CHGNet 0.3.0 (machine-learned potential) gives In₂AlAsSb₂ in Pm, #6 (+1% biaxial strain parallel to (010), zero out-of-plane strain) an energy relative to the unstrained cell of 1.750 meV/atom and a mean in-plane stress, positive in tension of 0.814 GPa.
MACE-MPA-0 (machine-learned potential) predicts that Tl₂Zn₃N₂Te in P6/mmm, #191 has an elastic constant C11 of 85.14 GPa, an elastic constant C12 of 86.70 GPa, an elastic constant C13 of 12.79 GPa, an elastic constant C33 of 61.49 GPa and an elastic constant C44 of 4.71 GPa.
PBEsol predicts that BST50 in Amm2, #38 has a mean electronic relative permittivity of 6.215 and a long-wavelength refractive index (mean over directions) of 2.493. When Ba0.5Sr0.5TiO3 (alloy, Pm-3m) is measured, the electronic permittivity is 5.48 (298 K, square of refractive index, film deposited at 50% OMR, refractive index squared) and the refractive index is 1.97 (film, at 800 nm).
PET-MAD-S 1.6 (machine-learned potential) gives WMoN₂ in Cm, #8 an energy of formation of -0.45 eV/atom.